trigonal Ti4Al2ON [P-3m1]
functional: DFT-r2SCAN
aluminum electric field gradient (Vzz): -3.85 ×10²¹ V/m²
Al quadrupolar asymmetry parameter ηQ: 0.00
magnitude of CQ(Al): 13.7 MHz
highest NQR transition frequency for Al: 4.10 MHz
oxygen electric field gradient (Vzz): -0.71 ×10²¹ V/m²
O quadrupolar asymmetry parameter ηQ: 0.00

orthorhombic ordered Rb0.5Li0.5Br [Cmcm]
functional: r2SCAN+rVV10
bulk modulus B0: 18 GPa

tetragonal TiV2Ru3 [P4/mmm]
functional: DFT-r2SCAN
ΔHf: -0.47 eV per atom

monoclinic Na3MgCo2O6 [C2]
functional: DFT-HSE06
largest magnitude of the magnetisation integrated over one Co-centred atomic sphere: 1.11 μB

tetragonal Pd4PtAu4 [I4/mmm]
functional: DFT-r2SCAN
ε″ (interband, 3 eV): 10
ε″ (interband, 5 eV): 4.9

rhombohedral Li3Pa3HfSe8 [R-3m]
functional: DFT-r2SCAN
net magnetization: 0.00 μ_B/atom

monoclinic Ba3Ag4In4 [C2/m]
functional: DFT-r2SCAN
real permittivity ε′ at 633 nm: -7.7
imaginary relative permittivity (2nk) at 633 nm: 9.4

monoclinic CsHSeO4 [P2_1/c]
functional: DFT-r2SCAN
conduction-band effective mass: 0.61 m_e

MnAlTeO6 [C2/c]
functional: r2SCAN+U
mean atomic volume: 10.3 Å^3/atom

tetragonal Ca3AgIn12 [P4/mmm]
functional: DFT-r2SCAN
bare conduction-electron plasma energy Ep: 6.16 eV
minimum Drude plasma frequency over polarization directions: 5.20 eV
energy of the lowest plasmon mode: 11.40 eV
localized surface plasmon resonance quality factor −ε1/ε2 at 633 nm: 1.6
total solar absorptance of an opaque surface: 17 %
light transmittance τv of a 10 nm layer: 20 %

orthorhombic In2VCl5 [Imm2]
functional: r2SCAN+U+rVV10
mean atomic volume: 29.6 Å^3/atom

monoclinic BaGe2F6 [C2/c]
functional: DFT-r2SCAN
minimum germanium–fluorine bond distance d_min: 1.85 Å
minimum barium–fluorine bond distance d_min: 2.66 Å

Ba2Hg [I4/mmm]
functional: r2SCAN+rVV10
L* value: 79
CIELAB a*: 3
b* (CIELAB color): 5
CIELAB chroma C*: 6

tetragonal Hf2GaAs3 [P-4m2]
functional: DFT-r2SCAN
bulk modulus B0: 119 GPa

cubic ScIr3B [Pm-3m]
functional: DFT-r2SCAN
average Bader charge of Sc: 1.74 e
average Bader charge of Ir: -0.60 e
average Bader charge of B: 0.07 e

orthorhombic Sr2CoRhO5 [Cmc2_1]
functional: r2SCAN+U
bulk modulus B0: 83 GPa

Zn2Sn2Sb3As [C2]
functional: r2SCAN+rVV10
hole effective mass mh* at 19° from [100]: 0.13 m_e
b-axis hole mass mh,b: 0.27 m_e
hole effective mass mh* at 19° from the (001) normal: 0.86 m_e

monoclinic KB5O7(OH)2·H2O [P2_1/c]
functional: r2SCAN+rVV10
average Bader charge of K: 0.90 e
average Bader charge of H: 0.65 e
average Bader charge of B: 2.43 e
average Bader charge of O: -1.56 e

monoclinic KLiMgS2 [C2/m]
functional: DFT-r2SCAN
magnitude of CQ(Li): 0.026 MHz
highest NQR transition frequency for Li: 0.013 MHz
magnesium electric field gradient (Vzz): 1.07 ×10²¹ V/m²
Mg quadrupolar asymmetry parameter ηQ: 0.31
magnitude of CQ(Mg): 5.17 MHz
highest NQR transition frequency for Mg: 1.52 MHz

cubic Cs8Ga5H15 [Fd-3]
functional: DFT-r2SCAN
mean atoms-in-molecules (AIM) basin volume for Cs: 40.3 Å3
mean atoms-in-molecules (AIM) basin volume for Ga: 19.8 Å3
mean atoms-in-molecules (AIM) basin volume for H: 14.8 Å3

orthorhombic Cs2O2 [Immm]
functional: r2SCAN+rVV10
magnitude of CQ(O): 18.0 MHz
highest NQR transition frequency for O: 5.40 MHz

orthorhombic TlPbIrO4 [Imma]
functional: DFT-r2SCAN
real permittivity ε′ at 633 nm: 3.1
imaginary relative permittivity (2nk) at 633 nm: 2.2

trigonal TlScCr2O8 [P-3m1]
functional: DFT-r2SCAN
number of electrons in occupied 3d states per Cr atom: 3.9
occupied Cr 3d band centre relative to the VBM: -3.69 eV
number of electrons in occupied 2p states per O atom: 4.7
occupied O 2p band centre relative to the VBM: -2.10 eV

tetragonal Sr2Ru7B8 [P4_2/m]
functional: DFT-r2SCAN
mean atoms-in-molecules (AIM) basin volume for Sr: 16.7 Å3
mean atoms-in-molecules (AIM) basin volume for Ru: 16.1 Å3
mean atoms-in-molecules (AIM) basin volume for B: 8.0 Å3

HgFePuO6 [P-31c]
functional: DFT-HSE06
largest magnitude of the magnetisation integrated over one Fe-centred atomic sphere: 3.99 μB
largest magnitude of the magnetisation integrated over one Pu-centred atomic sphere: 1.37 μB

YV2Fe10 [Immm]
functional: r2SCAN + SOC
magnetocrystalline anisotropy energy per unit volume: 0.68 MJ/m³
magnetic anisotropy energy (MAE): 0.062 meV per magnetic atom
anisotropy field: 1.3 T
magnetic hardness parameter √(K/(μ₀M_s²)): 0.70
upper limit of the energy product: 346 kJ/m³
net spin magnetization: 1.32 T
experimental value: YV2Fe10 (ThMn12 type, I4/mmm): saturation moment per atom 1.31 μB (average per 3d transition metal atom)

ZrFeCo4 [F-43m]
functional: DFT-r2SCAN
net magnetization: 1.44 μ_B/atom

tetragonal Ta2Ru5CuB2 [P4/mbm]
functional: DFT-r2SCAN
minimum ruthenium–boron bond distance d_min: 2.16 Å
minimum ruthenium–copper bond distance d_min: 2.55 Å
minimum tantalum–boron bond distance d_min: 2.55 Å

TiRuF6 [R-3]
functional: r2SCAN+U
elastic constant C11: 57.6 GPa
elastic constant C12: -18.0 GPa
elastic constant C13: 22.6 GPa
elastic constant C33: 74.5 GPa
elastic constant C44: 54.1 GPa
elastic constant C14: -29.4 GPa

tetragonal MnRhGa2 [P4/mmm]
functional: DFT-r2SCAN
real permittivity ε′ at 633 nm: -0.17
imaginary relative permittivity (2nk) at 633 nm: 15

Fr2Au2Tl [C2/c]
functional: DFT-r2SCAN
distance between nearest gold atoms: 2.96 Å
minimum gold–thallium bond distance d_min: 2.97 Å
minimum francium–gold bond distance d_min: 3.61 Å

trigonal Ba3InPu2O9 [P-3m1]
functional: DFT-r2SCAN
magnetization: 0.34 T
spin polarization at the Fermi level: 100 %